crystal & case & method & remark & C_Q(¹¹⁵In) [MHz] \\
\hline
amorphous InGaZnO4 of low density (5.53 g/cm³) & In atom (bonded to 5 O and 1 H; to 5 O without the defect; 2.11 Å from the defect) at an O vacancy holding two H (charge 0; as two H on metals; the missing O was bonded to 3 In and 1 Ga; nearest metals Ga at 1.9 Å, In at 2.3 Å, In at 2.4 Å, In at 2.8 Å and In at 3.6 Å) & HSE06 on r2SCAN geometries & such values missed their lab check, which had only other elements; a learned potential made the glass; includes a lasting rearrangement of the glass & 286 \\